Simulation summary

At the HSE level, an aluminum-on-zirconium substitution in monoclinic zirconium dioxide in P21/c (charge 0, spin 1/2, about C1 symmetry, nucleus: Zr with 7 O at 2.04 to 2.30 Å, 4.77 Å from the atom with the most spin) (remark: a lower, rearranged state exists; the isotropic part is numerically unsure by about 3 MHz; the isotropic part lacks core polarization) shows a smallest-magnitude principal value of the ⁹¹Zr hyperfine tensor of 0.18 MHz, an intermediate-magnitude principal value of the ⁹¹Zr hyperfine tensor of 0.24 MHz and a largest-magnitude principal value of the ⁹¹Zr hyperfine tensor of -1.27 MHz.